When Rh5Al3 (Cmmm, no. 65) is calculated with v2-sregTM, the calculated band gap is 0.0 eV.

We ran PET-OMat-S (machine-learned potential) on Y4Al3N7 (R3m, no. 160) and found that its lowest optical phonon at the zone centre (negative if imaginary) is -61.15 cm⁻¹.

When CaAuAs (P-6m2, no. 187) is calculated with HSE, the elastic Debye temperature is 221.4 K.

We ran r²SCAN on Mg2YAu2 (I4/mmm, no. 139) and found that its density of states within about 0.2 eV of the Fermi level is 0.499 states/eV per atom.

When Cd2SiO4 (cadmium orthosilicate) (I4/mmm, no. 139) is calculated with GGA-PBEsol, the lowest optical phonon at the zone centre (negative if imaginary) is 95.37 cm⁻¹, the mean electronic relative permittivity is 5.019, the long-wavelength refractive index (mean over directions) is 2.240 and the birefringence (extraordinary less ordinary index) is -0.039. In experiments on Cd2SiO4 (Fddd), the size of the birefringence is 0.014 (at 589 nm).

We ran r²SCAN on CoBi2O6 (P-31m, no. 162) (+2.4% uniaxial strain along [0001]) (remark: without LO-TO splitting) and found that its highest zone-center phonon frequency is 510 cm⁻¹.

When In3Bi2 (C2/m, no. 12) is calculated with LDA, the volume is 31 Å³ per atom.

We ran DD-RSH-CAM on Mg2ZnO3 (Immm) (at 2 GPa) and found that its calculated band gap is 6.5 eV.

When rock-salt zinc telluride (Fm-3m, no. 225) is calculated with r²SCAN, the density is 6.817 g/cm³, the mean distance to the nearest neighbour is 2.864 Å, the lattice constant a is 5.729 Å and the mean distance from the Zn site to its 6 nearest neighbours is 2.864 Å. As measured, ZnTe (zincblende, F-43m) has a density of 5.65 g/cm³ (300 K).

We ran GAM on Mg2SiO4 (Fd-3m) (-3% uniaxial strain along [111]) and found that its energy relative to the unstrained cell is 9.162 meV/atom and its uniaxial stress, positive in tension is -9.626 GPa.

We ran HSE06+D3(BJ) on VS2 (vanadium disulfide) (R-3m, no. 166) (-1.6% biaxial strain in the (0001) plane) and found that its volume is 15 Å³ per atom.

When In3AlPAs3 (R3m, no. 160) (+3% uniaxial strain along [1-100], other dimensions held) is calculated with r²SCAN, the energy relative to the unstrained cell is 8.174 meV/atom and the uniaxial stress, positive in tension is 3.245 GPa.

When ordered MgS0.6Se0.4 (Cm, no. 8) is calculated with optB88-vdW+U (remark: doubtful), the hole mass (harmonic mean over directions) is 0.991 m_e.

We ran GGA-PBEsol on Ca2HfZrAs4 (P2/m) and found that its formation energy is -1.2 eV per atom.

When Cu2HgTiSSe3 (Cm, no. 8) is calculated with r²SCAN, the density is 5.938 g/cm³, the mean distance to the nearest neighbour is 2.369 Å, the lattice constant a is 8.048 Å, the lattice constant b is 8.048 Å, the lattice constant c is 6.840 Å and the β of the conventional cell is 125.5 °.

When NaMoGa2F6 (Fm-3m, no. 225) is calculated with GGA-PBEsol (remark: without LO-TO splitting), the highest zone-center phonon frequency is 548 cm⁻¹.

We ran LDA on GaAl4As3Sb2 (R3m, no. 160) and found that its formation energy is -0.3 eV per atom.

We ran PBEsol+D4 on Mg3HgS4 (P-43m) (+2% biaxial strain in the (110) plane) and found that its lowest optical phonon at the zone centre (negative if imaginary) is 54.67 cm⁻¹, its mean electronic relative permittivity is 5.167 and its long-wavelength refractive index (mean over directions) is 2.273.

We ran GGA-PBEsol on MgSnO3 (P21/m) (remark: without LO-TO splitting) and found that its highest zone-center phonon frequency is 698 cm⁻¹.

We ran SevenNet-0 (machine-learned potential) on TiNbCoSi2 (I-4m2, no. 119) (at 2.5 GPa) and found that its volume is 15 Å³ per atom.

We ran PET-OMAD-S (machine-learned potential) on MgZn3Se3Te (Amm2, no. 38) (+3% biaxial strain in the (001) plane, other dimensions held) and found that its energy relative to the unstrained cell is 15.12 meV/atom and its mean in-plane stress, positive in tension is 3.068 GPa.

When TaNbCo3Cu (R3m, no. 160) (+1.5% biaxial strain in the (0001) plane) is calculated with GGA-PBEsol (remark: without LO-TO splitting), the highest zone-center phonon frequency is 389 cm⁻¹.

We ran GGA-PBEsol on FeCo2Mg4 (I4/mmm) and found that its net magnetic moment is 0.5 μB per atom.

We ran HSEsol on B2CSe (I-42d) (on the lattice of B2CS) and found that its calculated band gap is 1.4 eV.